DFT results

[r²SCAN+rVV10] amorphous TiO2-Ta2O5-HfO2-TeO2 (molar ratio 54.9:14.3:8:22.9) (remark: a learned potential made the glass): optical dielectric constant = 4.70, static permittivity ε_s = 21.9
[r2SCAN] amorphous Zr72Ti18N10 (remark: a learned potential made the glass; some cells are partly ordered; this method failed its lab check): total thermal conductivity k (600 K) = 9.07 W/mK